Computed values

When monoclinic GdK<sub>3</sub>As<sub>2</sub>S<sub>8</sub> (No. 15) is calculated with r2SCAN + SOC, the μ₀M_spin is 0.22 T.
When monoclinic GaZrHf<sub>4</sub> (No. 12) is calculated with DFT-r2SCAN, the L* is 80, the CIELAB a* (+ red, − green) is 1, the CIELAB b* (+ yellow, − blue) is 5 and the colour coordinate C* (CIELAB) is 5.
We ran DFT-r2SCAN on hexagonal AgErGe (No. 189) and found that its interband part of Im ε(ω) at a photon energy of 3 eV is 22 and its interband part of Im ε(ω) at a photon energy of 5 eV is 7.4.
We ran r2SCAN+U on trigonal PtFeAcO<sub>6</sub> (No. 149) and found that its ab-plane hole mass is 2.6 m_e and its hole effective mass along [001] is 2.5 m_e.
When orthorhombic Ga<sub>6</sub>ZrSc<sub>5</sub> (No. 65) is calculated with DFT-r2SCAN, the interband part of Im ε(ω) at a photon energy of 3 eV is 17 and the interband part of Im ε(ω) at a photon energy of 5 eV is 7.8.
When cubic Mn<sub>4</sub>MoNb (No. 216) is calculated with DFT-r2SCAN, the log-log slope of magnetic moment versus volume is 1.57 and the bulk modulus of elasticity is 118 GPa.
We ran DFT-r2SCAN on tetragonal Ir<sub>3</sub>Ge (No. 140) and found that its shear modulus G is 119 GPa, its elastic modulus (E) is 315 GPa, its ν is 0.33, its mass density is 18.9 g/cm³, its bulk modulus of elasticity is 303 GPa and its universal anisotropy index (5G_V/G<sub>R</sub> + K<sub>V</sub>/K<sub>R</sub> − 6) is 0.06.
When TiAs2 (C2/m) is calculated with DFT-r2SCAN, the reflectance trough wavelength is 600 nm and the R at the reflectance dip is 50 %.
When monoclinic SnAl<sub>2</sub>InS<sub>6</sub> (No. 15) is calculated with DFT-r2SCAN, the bare plasma frequency ω<sub>pl</sub> is 1.12 eV, the rms band velocity at the Fermi level is 2.29 ×10⁵ m/s, the ρλ is 95.9 ×10⁻¹⁶ Ω m², the minimum plasma frequency is 0.61 eV, the largest principal value of ω<sub>p</sub> is 1.64 eV and the ρλ product along the best axis is 46.8 ×10⁻¹⁶ Ω m².
We ran DFT-HSE06 on rhombohedral CmCoH<sub>6</sub> (No. 166) and found that its calculated E<sub>g</sub> (direct) is 2.87 eV and its calculated energy gap including spin-orbit interaction is 1.62 eV.
We ran DFT-r2SCAN on Mg3AuIn (C2/m) and found that its mean Bader effective charge Q<sub>B</sub> of Mg is 1.45 e, its mean Bader effective charge Q<sub>B</sub> of Au is -2.52 e and its mean Bader effective charge Q<sub>B</sub> of In is -1.82 e.
We ran DFT-HSE06 on monoclinic PaLaSr<sub>2</sub>P<sub>4</sub> (No. 10) and found that its calculated E<sub>g</sub> (direct) is 0.84 eV, its calculated energy gap including spin-orbit interaction is 0.71 eV and its calculated lowest direct energy gap with spin–orbit effects is 0.79 eV.
We ran DFT-r2SCAN on rhombohedral Y<sub>8</sub>CSe<sub>3</sub>S<sub>3</sub> (No. 166) and found that its reflectivity at 450 nm is 28 %, its reflectivity at 550 nm is 34 %, its reflectivity at 633 nm is 55 % and its reflectivity at 650 nm is 57 %.
We ran DFT-r2SCAN on tetragonal AgPt<sub>4</sub>Ba<sub>2</sub>As<sub>3</sub> (No. 115) and found that its mean atomic volume is 21.3 A^3/atom.
We ran r2SCAN shifted to the HSE06 gap on Ba2PbAmO6 (P-1) and found that its n(589 nm) at 23° from the a axis is 2.39, its refractive index n at 23° from [010] (λ = 589 nm) is 2.39 and its refractive index along c* at a wavelength of 589 nm is 4.22.
We ran DFT-r2SCAN on orthorhombic Mn<sub>2</sub>Cr<sub>3</sub>V<sub>3</sub> (No. 47) and found that its bare plasma frequency ω<sub>pl</sub> is 4.09 eV, its rms band velocity at the Fermi level is 4.15 ×10⁵ m/s, its ρλ is 13.5 ×10⁻¹⁶ Ω m², its minimum plasma frequency is 3.66 eV, its largest principal value of ω<sub>p</sub> is 4.77 eV and its ρλ product along the best axis is 10.4 ×10⁻¹⁶ Ω m².
We ran DFT-r2SCAN on rhombohedral YbYAl<sub>6</sub>B<sub>8</sub>O<sub>24</sub> (No. 155) and found that its Yb 5d orbital occupancy per atom is 1.0, its barycentre of the filled part of the Yb 5d band referenced to the valence band edge E<sub>v</sub> is -3.30 eV, its Yb 4f orbital occupancy per atom is 13, its barycentre of the filled part of the Yb 4f band referenced to the valence band edge E<sub>v</sub> is -1.76 eV, its Y 4d orbital occupancy per atom is 1.1 and its barycentre of the filled part of the Y 4d band referenced to the valence band edge E<sub>v</sub> is -3.08 eV.
When the 121Sb Mössbauer spectrum of AgSbF6 (Fm-3m) is calculated with DFT-r2SCAN, the Sb Mössbauer isomer shift with respect to InSb is 9.50 mm/s and the Sb quadrupole coupling constant is 0.00 mm/s.
When monoclinic PdLa<sub>4</sub>Se<sub>2</sub>S (No. 10) is calculated with r2SCAN+rVV10, the mean Bader atomic volume of lanthanum is 23.2 Å³, the mean Bader atomic volume of palladium is 33.0 Å³, the mean Bader atomic volume of selenium is 32.6 Å³ and the mean Bader atomic volume of sulfur is 28.7 Å³.
We ran r2SCAN+U on monoclinic UBa<sub>2</sub>Rb<sub>3</sub>O<sub>6</sub> (No. 12) and found that its mean atomic volume is 20.5 A^3/atom.
When half-Heusler PbAuEr is calculated with DFT-r2SCAN, the shear modulus G is 40.4 GPa, the elastic modulus (E) is 105 GPa, the ν is 0.29, the mass density is 12.4 g/cm³, the bulk modulus of elasticity is 83.9 GPa and the universal anisotropy index (5G_V/G<sub>R</sub> + K<sub>V</sub>/K<sub>R</sub> − 6) is 0.14.
We ran r2SCAN+U on triclinic IrFeSrO<sub>5</sub> (No. 2) and found that its Fe-projected spin moment magnitude from a calculation with spin-orbit coupling is 3.65 μ_B and its Ir-projected spin moment magnitude from a calculation with spin-orbit coupling is 0.61 μ_B.
When hexagonal Rh<sub>3</sub>Ce<sub>7</sub> (No. 186) is calculated with DFT-r2SCAN, the mean atomic volume is 26.9 A^3/atom.
We ran DFT-r2SCAN on trigonal U<sub>2</sub>PaRb<sub>3</sub>O<sub>9</sub> (No. 164) and found that its minimum uranium–oxygen bond distance d<sub>min</sub> is 2.17 Å, its minimum protactinium–oxygen bond distance d<sub>min</sub> is 2.19 Å and its minimum rubidium–oxygen bond distance d<sub>min</sub> is 3.07 Å.